At the r2SCAN on r2SCAN+rVV10 geometries level, a surface Ru atom (bonded to 9 Ru, and to C of the adsorbate; level with the adsorbate-free surface's top heavy atom) beside reacted Ru(EtCp)2 (rearranged) on adsorbate-free Ru (0001) facet (adsorbed at a surface density of 0.99 × 10¹⁴ per cm²) (remark: other products may be lower) shows a ground-state Bader charge of Ru of 0.10 e and a final-state Bader charge of Ru, including the core-hole charge of -0.20 e.

At the DFT-r2SCAN level, migration of the ruthenium interstitial in Ta5N6 (P63/mcm) shows a Bader charge on Ru at the saddle point of 0.37 e, a μ(Ru) at the transition state of 0 μ_B, a saddle-point relaxation volume of 16.1 Å³ and a nearest ruthenium-nitrogen distance at the transition state of 1.95 Å.

At the DFT-r2SCAN level, an additional ruthenium atom in the amorphous Si2N2O matrix (q = 0 e, averaged over the simulation cells) (remark: a learned potential made the glass; an electronic state is unsure) shows a Bader charge of Ru at the highest-energy point of the migration path of 0.02 e, a total magnetic moment at the transition state of migration of 2 μ_B and a strain energy of the glass at the transition state of migration of 1.62 eV.